Computed values

Calculations on the band of the bend of CH bonded to two C (mixed with the skeletal bend at C bonded to two C and Si; the 7th highest in wavenumber of 8 such; one mode per cell) at the reacting site after the step O-H* + SiPh(OMe)3 → O-SiPh(OMe)2* + MeOH on SiO2(101) (α-cristobalite, 4.9 single silanols/nm²) (1.6 nm² cell) with rev-vdW-DF2 (remark: such values missed their lab check in r2SCAN+rVV10; the product may have lower forms) yield a harmonic vibrational frequency of 731 cm^-1.